{"formula": "Ba2TiRuO6", "sg": "P4/mmm", "xc": "DFT-PBE", "density of states N(E) averaged over approximately EF ± 0.4 eV [states/eV per atom]": 0.357, "spin polarization P close to the Fermi level [%]": 3.28, "largest local magnetic moment (spin contribution) [Bohr magnetons]": 0.366}
{"formula": "Ta4NbN5", "sg": "Amm2, orthorhombic", "case": "O_N (site 4 of 5), 10% O substitution", "xc": "DFT-PBE", "remark": "doubtful", "density of states N(E) averaged over approximately EF ± 0.4 eV [states/eV per atom]": 0.147}
{"formula": "Mo6InAs", "sg": "Pm-3, cubic", "xc": "PBE+U", "density of states N(E) averaged over approximately EF ± 0.4 eV [states/eV per atom]": 0.518}
{"formula": "SrAg2Ga", "sg": "R-3m, rhombohedral", "case": "Ca_Sr, 12.5% Ca substitution", "xc": "optB88-vdW", "density of states N(E) averaged over approximately EF ± 0.4 eV [states/eV per atom]": 0.472}
{"formula": "MoGeSi", "sg": "Pmn21, orthorhombic", "xc": "PW91", "density of states N(E) averaged over approximately EF ± 0.4 eV [states/eV per atom]": 0.119}
{"formula": "LaIn3", "sg": "Pm-3m, cubic", "case": "V_In^{0}, supercell size: 32 atoms", "xc": "DFT-PBE", "density of states N(E) averaged over approximately EF ± 0.4 eV [states/eV per atom]": 0.535}
{"formula": "In2GaTe2Se", "sg": "P3m1, trigonal", "case": "V_Se^{0}, supercell size: 24 atoms", "xc": "DFT-PBEsol", "density of states N(E) averaged over approximately EF ± 0.4 eV [states/eV per atom]": 0.360}
{"formula": "MoN", "sg": "P63/mmc, hexagonal", "case": "V_Mo^{0} (site 2 of 2), supercell size: 32 atoms", "xc": "optB88-vdW", "density of states N(E) averaged over approximately EF ± 0.4 eV [states/eV per atom]": 0.398}
{"formula": "MnCoPd3Pt3", "sg": "P-4m2, tetragonal", "xc": "DFT (LDA)", "density of states N(E) averaged over approximately EF ± 0.4 eV [states/eV per atom]": 1.222, "spin polarization P close to the Fermi level [%]": -25.73, "largest local magnetic moment (spin contribution) [Bohr magnetons]": 3.554}
{"formula": "B31 NiSi", "case": "Cu_Ni, sublattice concentration 1/16", "xc": "DFT-PBE", "density of states N(E) averaged over approximately EF ± 0.4 eV [states/eV per atom]": 0.300}
{"formula": "Mn3SeTe2", "sg": "P-3m1, trigonal", "case": "Te_Mn^{0} (next to 6 Te), supercell size: 24 atoms", "xc": "DFT (LDA)", "density of states N(E) averaged over approximately EF ± 0.4 eV [states/eV per atom]": 0.928, "spin polarization P close to the Fermi level [%]": -44.11, "net spin magnetization integrated over the cell [Bohr magnetons]": 42.34, "largest local magnetic moment (spin contribution) [Bohr magnetons]": 3.703}
{"formula": "HfZr2Ti3N6", "sg": "P1, triclinic", "xc": "optB88-vdW", "density of states N(E) averaged over approximately EF ± 0.4 eV [states/eV per atom]": 0.401}